Simulation summary

We ran RPBE-D3//r²SCAN+rVV10 on adsorbed H on the F-saturated Si(111) surface, one F per surface Si atom (coverage of 0.87 nm⁻²) (remark: not checked against measurements; an idealized termination; a bond of the surface opens) and found that its adsorption energy (negative if bound) is -0.93 eV and its E_ads (vs. ½ H2) is 1.36 eV.
When HF(ads) on O-precovered Mo(110) with an O areal density of 6.2 × 10^14 cm⁻² (slab area 1.12 × 10⁻¹⁴ cm² per cell) is calculated with rev-vdW-DF2 (remark: this method missed its lab check on clean surfaces), the adsorption energy E_ads (negative = bound) is -0.45 eV and the ΔE_ads relative to the clean surface (positive = weaker adsorption) is -0.14 eV.
When Y(EtCp)3 adsorbed on α-cristobalite SiO2(101) with 4.9 single silanols per nm² (molecularly adsorbed at 0.61 per nm²) is calculated with rev-vdW-DF2//r²SCAN+rVV10 (remark: the same calculation in r2SCAN+rVV10 missed its lab check), the adsorption energy (negative if bound) is -1.15 eV.
We ran rev-vdW-DF2//r²SCAN+rVV10 on Mo(CO)6 adsorbed on hydroxylated monoclinic HfO2(-111), with 2.3 terminal OH and 2.3 bridging OH per nm² (coverage 0.76 per nm², intact) (remark: not checked against measurements; a bond of the surface opens) and found that its adsorption energy (negative if bound) is -0.75 eV.